I4Rb3Tl (No. 139) by r2SCAN+rVV10 => electron effective mass m_n* (density of states) 0.99 m₀, effective conduction band density of states (300 K) 2.5e+19 cm⁻³, gap to the next-higher conduction band 0.00 eV, valence-band hole effective mass 0.77 m₀, hole density-of-states effective mass 1.7 m₀, effective density of states in the valence band at 300 K 5.7e+19 cm⁻³
Ag6F12Tl (No. 148) by DFT (r2SCAN) => electron effective mass m_n* (density of states) 9.1 m₀, effective conduction band density of states (300 K) 6.9e+20 cm⁻³, spacing of the two lowest conduction bands in the spin channel of the CBM 0.00 eV, opposite-spin CB edge relative to the overall CB minimum 1.32 eV, valence-band hole effective mass 7.9 m₀, hole density-of-states effective mass 11 m₀
thortveitite-type cobalt(II) pyroarsenate by r2SCAN+U => electron effective mass m_n* (density of states) 0.38 m₀, effective conduction band density of states (300 K) 5.9e+18 cm⁻³, spacing of the two lowest conduction bands in the spin channel of the CBM 0.74 eV, valence-band hole effective mass 11 m₀, hole density-of-states effective mass 18 m₀, effective density of states in the valence band at 300 K 2e+21 cm⁻³
RbLiLa2O4 (Cmcm) by DFT (r2SCAN) => electron effective mass m_n* (density of states) 1.1 m₀, effective conduction band density of states (300 K) 2.8e+19 cm⁻³, gap to the next-higher conduction band 0.08 eV, valence-band hole effective mass 4.9 m₀, hole density-of-states effective mass 18 m₀, effective density of states in the valence band at 300 K 1.9e+21 cm⁻³
Ba3Al2Bi4 (C2/c) by r2SCAN+rVV10 => electron effective mass m_n* (density of states) 0.91 m₀, effective conduction band density of states (300 K) 2.2e+19 cm⁻³, gap to the next-higher conduction band 0.16 eV, valence-band hole effective mass 0.24 m₀, hole density-of-states effective mass 0.41 m₀, effective density of states in the valence band at 300 K 6.5e+18 cm⁻³
gadolinium digermanate (No. 12) by DFT (r2SCAN) => electron effective mass m_n* (density of states) 0.48 m₀, effective conduction band density of states (300 K) 8.4e+18 cm⁻³, spacing of the two lowest conduction bands in the spin channel of the CBM 0.53 eV, valence-band hole effective mass 3.5 m₀, hole density-of-states effective mass 5.5 m₀, effective density of states in the valence band at 300 K 3.3e+20 cm⁻³
BiCa2IrO8 (No. 65) by DFT (r2SCAN) => electron effective mass m_n* (density of states) 3.5 m₀, effective conduction band density of states (300 K) 1.6e+20 cm⁻³, gap to the next-higher conduction band 0.24 eV, valence-band hole effective mass 2.5 m₀, hole density-of-states effective mass 5.2 m₀, effective density of states in the valence band at 300 K 3e+20 cm⁻³
Ag2Cl3HgI (No. 8) by r2SCAN+rVV10 => electron effective mass m_n* (density of states) 0.41 m₀, effective conduction band density of states (300 K) 6.7e+18 cm⁻³, gap to the next-higher conduction band 1.80 eV, valence-band hole effective mass 1.9 m₀, hole density-of-states effective mass 4.9 m₀, effective density of states in the valence band at 300 K 2.7e+20 cm⁻³
Br6In2KSc (No. 148) by r2SCAN+rVV10 => electron effective mass m_n* (density of states) 6.7 m₀, effective conduction band density of states (300 K) 4.4e+20 cm⁻³, gap to the next-higher conduction band 0.00 eV, valence-band hole effective mass 3.2 m₀, hole density-of-states effective mass 3.4 m₀, effective density of states in the valence band at 300 K 1.6e+20 cm⁻³
CuF2Na (No. 166) by DFT (r2SCAN) => electron effective mass m_n* (density of states) 1.3 m₀, effective conduction band density of states (300 K) 3.9e+19 cm⁻³, gap to the next-higher conduction band 4.30 eV, valence-band hole effective mass 3.8 m₀, hole density-of-states effective mass 20 m₀, effective density of states in the valence band at 300 K 2.2e+21 cm⁻³
CeK3Np2Te6 (No. 12) by r2SCAN+rVV10 => electron effective mass m_n* (density of states) 16 m₀, effective conduction band density of states (300 K) 1.6e+21 cm⁻³, spacing of the two lowest conduction bands in the spin channel of the CBM 0.00 eV, opposite-spin CB edge relative to the overall CB minimum 0.33 eV, valence-band hole effective mass 9.1 m₀, hole density-of-states effective mass 4.4 m₀
CaCl6CsEr (No. 149) by r2SCAN+rVV10 => electron effective mass m_n* (density of states) 6.9 m₀, effective conduction band density of states (300 K) 4.5e+20 cm⁻³, gap to the next-higher conduction band 0.00 eV, valence-band hole effective mass 8.1 m₀, hole density-of-states effective mass 15 m₀, effective density of states in the valence band at 300 K 1.5e+21 cm⁻³
Y2NiB4O10 (P21/c) by r2SCAN+U => electron effective mass m_n* (density of states) 18 m₀, effective conduction band density of states (300 K) 1.9e+21 cm⁻³, spacing of the two lowest conduction bands in the spin channel of the CBM 0.00 eV, opposite-spin CB edge relative to the overall CB minimum 1.39 eV, valence-band hole effective mass 6.0 m₀, hole density-of-states effective mass 4.3 m₀
Li3NaO12Pa4 (No. 204) by DFT (r2SCAN) => electron effective mass m_n* (density of states) 3.6 m₀, effective conduction band density of states (300 K) 1.7e+20 cm⁻³, gap to the next-higher conduction band 0.24 eV, valence-band hole effective mass 3.6 m₀, hole density-of-states effective mass 8.3 m₀, effective density of states in the valence band at 300 K 6.1e+20 cm⁻³
calcium metagermanate (No. 2) by DFT (r2SCAN) => electron effective mass m_n* (density of states) 0.45 m₀, effective conduction band density of states (300 K) 7.6e+18 cm⁻³, gap to the next-higher conduction band 1.46 eV, valence-band hole effective mass 8.9 m₀, hole density-of-states effective mass 14 m₀, effective density of states in the valence band at 300 K 1.3e+21 cm⁻³
C12H8MnN2O4 (C2/c) by r2SCAN+rVV10 => electron effective mass m_n* (density of states) 1.7 m₀, effective conduction band density of states (300 K) 5.5e+19 cm⁻³, spacing of the two lowest conduction bands in the spin channel of the CBM 0.36 eV, valence-band hole effective mass 33 m₀, hole density-of-states effective mass 17 m₀, effective density of states in the valence band at 300 K 1.8e+21 cm⁻³